Task: estimate the r2SCAN result for tetragonal Nb5W3 (P4/mmm, no. 123).
Answer: lattice constant a 3.239 Å, lattice constant c 13.04 Å, density 12.33 g/cm³, mean distance to the nearest neighbour 2.786 Å and shortest distance between two atoms 2.777 Å

Q: What does r2SCAN give for magnesium on the calcium site in monoclinic BaCaAg2Zn2 (C2/m, no. 12) (1 in 4)?
A: The lattice constant a is 8.142 Å, the lattice constant b is 4.697 Å, the lattice constant c is 7.803 Å, the mean distance from the doped site to its 12 nearest neighbours is 3.022 Å and the change in volume per atom is -2.059 %.